Calculated properties

crystal, space group, case, functional, remark, highest phonon wavenumber at q = 0 (without LO–TO splitting) [cm^-1]
SiSn, "Fmmm, No. 69", (010) plane strained biaxially by -3.6%, PET-OMat-S (machine-learned potential), without LO-TO splitting, 446
nickeline (NiAs), -, (0001) plane strained biaxially by -2.4%, DFT-PBE, without LO-TO splitting, 249
YScN2, P4/mmm, +1.8% shear strain between [001] and [110], MACE-MPA-0 (machine-learned potential), without LO-TO splitting, 518
Fe3Co2Ni2, "Cm, No. 8", -, EAM (force field), without LO-TO splitting, 298
chromatite (CaCrO4), -, (001) plane strained biaxially by +0.75%, DFT-PBE, without LO-TO splitting, 911
ScInN2, "R-3m, No. 166", (0001) plane strained biaxially by -1.2%, DFT-PBEsol, without LO-TO splitting, 595
TiSnO4, "I-4m2, No. 119", -, DFT-PBE, without LO-TO splitting, 733
1T-SnSe2, "P-3m1, No. 164", "[1-100] axis strained by +2%, remaining dimensions unchanged", PBE+D3(BJ), without LO-TO splitting, 236